First-principles data

A P–P defect pair (P<sub>Si</sub>–P<sub>Si</sub>) in β-trisilicon tetranitride (net spin 1 μB at charge +1 and 0 μB at charge 0, in a metastable form at charge +1) was studied in HISS (remark: it has rearranged away from the named sites; one charge is never the lowest (negative U)), where its mass-weighted displacement ΔQ between the charge states (+1/0) equals 2.18 amu^½ Å and its largest displacement of an atom between the charge states (+1/0) equals 0.36 Å.
A (10-11)-oriented surface of hexagonal molybdenum monophosphide (No. 187) (WC-type structure, 16.8 Å slab, relaxed in the 1×1 cell, cut between atomic planes 1.75 Å apart, with Mo outermost on one side and P on the other, on the side cut with P outermost, for the outermost P atom) was studied in r2SCAN (remark: r2SCAN probably overstates the clean faces' magnetism), where its outward displacement from the bulk site equals 0.06 Å, its lateral displacement from the bulk site equals 0.06 Å, its Bader charge equals -0.70 e, its shortest P-Mo distance equals 2.449 Å and its atomic magnetic moment equals 0.02 μB.
Within rev-vdW-DF2//r2SCAN+rVV10, the reaction OH* + tBuOH → OtBu* + H2O (surface group's replacement) on hydroxylated wurtzite ZnO(0001) surface with a bridging OH density of 5.6 nm⁻² (1.08 nm² cell) (remark: not checked against measurements; the polar slab has an unscreened field; the product isn't quite the equation's) is found to have a reaction energy (from the separated reactants to the separated products) of 0.07 eV, a reaction energy (from the separated reactants to the adsorbed products, before desorption) of -1.15 eV and a desorption energy of the gaseous product of 1.22 eV.
SiClN(CH<sub>3</sub>)<sub>2</sub>(a) → SiN(CH<sub>3</sub>)<sub>2</sub>(a) + Cl(a) on CoSi<sub>2</sub>(110)-Co/Si was studied in harmonic transition-state theory on RPBE//rev-vdW-DF2, where its log10 of the forward rate constant in s⁻¹ (200 °C) equals 13.0, its log10 of the forward rate constant in s⁻¹ (300 °C) equals 13.1, its log10 of the forward rate constant in s⁻¹ (400 °C) equals 13.1 and its log10 of the backward rate constant in s⁻¹ (300 °C, per site at unit coverages) equals 6.1.